Computed values

## VZnCd2Pb3 (C2/m), same cell size and shape as VZnCd2Ga3
r2SCAN results
net magnetic moment: 0.30 μB/atom

## SrCuF4 (I41/a)
SOGGA results
net magnetic moment: 0.17 μB/atom